trigonal Co3Fe in No. 164 | DFT (r2SCAN) (remark: doubtful) | lowest ω_opt(Γ) (< 0 if imaginary): -118.3 1/cm